First-principles data

DFT-r2SCAN gives monoclinic In₂La₆Sc in C2/m, monoclinic a formation energy per atom of -0.28 eV/atom.
r2SCAN+rVV10 predicts that triclinic C₁₂H₁₆O₅ in P1̄, triclinic has a formation energy per atom of -0.21 eV/atom.
r2SCAN+rVV10 gives monoclinic KRbS₄W in P2₁/m, monoclinic a formation energy per atom of -1.15 eV/atom.
r2SCAN+rVV10 predicts that monoclinic AcCs₃Np₂Te₆ in C2/m, monoclinic has a formation energy per atom of -1.55 eV/atom.
r2SCAN+U gives rhombohedral FeLiO₆Tb₂ in R3̄, rhombohedral a formation energy per atom of -2.75 eV/atom.
DFT-r2SCAN predicts that trigonal GeLa₃Zn₂ in P3̄m1, trigonal has a formation energy per atom of -0.51 eV/atom.
DFT-r2SCAN predicts that triclinic Pt₂Rh₈V in P1̄, triclinic has a formation energy per atom of -0.16 eV/atom.
DFT-r2SCAN predicts that orthorhombic MoRu₃ in Pmm2, orthorhombic has a formation energy per atom of -0.01 eV/atom.
DFT-r2SCAN gives orthorhombic Ba₂GeIn in Amm2, orthorhombic a formation energy per atom of -0.64 eV/atom.
r2SCAN+rVV10 gives rhombohedral La₄ScTe₅ in R3̄m, rhombohedral a formation energy per atom of -1.72 eV/atom.
DFT-r2SCAN predicts that orthorhombic AuFe₂Y₆ in Immm, orthorhombic has a formation energy per atom of -0.15 eV/atom.
DFT-r2SCAN predicts that rhombohedral CaGa₄Ni₂Ru in R3̄m, rhombohedral has a formation energy per atom of -0.41 eV/atom.
r2SCAN+rVV10 gives monoclinic CaS₃Sn in P2₁/c, monoclinic a formation energy per atom of -1.20 eV/atom.
r2SCAN+rVV10 predicts that rhombohedral Na₄Pu₃Se₈U in R3̄m, rhombohedral has a formation energy per atom of -1.72 eV/atom.
r2SCAN+U gives monoclinic La₂MnO₆ in C2/c, monoclinic a formation energy per atom of -2.73 eV/atom.
r2SCAN+U predicts that triclinic Cr₂Mn₃NiO₂₄P₆ in P1, triclinic has a formation energy per atom of -2.23 eV/atom.
DFT-r2SCAN gives hexagonal AuIn₂La₆ in P6̄2m, hexagonal a formation energy per atom of -0.51 eV/atom.
DFT-r2SCAN gives tetragonal HfMn₄Nb₃ in P4/mmm, tetragonal a formation energy per atom of 0.01 eV/atom.
r2SCAN+rVV10 gives orthorhombic As₃Ge₃Rb in Pnma, orthorhombic a formation energy per atom of -0.26 eV/atom.
r2SCAN+rVV10 predicts that Ba2ZrS4 in Pnma has a formation energy per atom of -2.15 eV/atom.
r2SCAN+rVV10 gives trigonal Cs₃H₂I in P3̄m1, trigonal a formation energy per atom of -0.76 eV/atom.
r2SCAN+rVV10 predicts that BaSrPd in C2/m has a formation energy per atom of -0.39 eV/atom.
DFT-r2SCAN gives rhombohedral CaMg₂Ni₉ in R3̄m, rhombohedral a formation energy per atom of -0.12 eV/atom.
DFT-r2SCAN predicts that rhombohedral Ce₂Co₅Fe₁₂ in R3̄m, rhombohedral has a formation energy per atom of -0.01 eV/atom.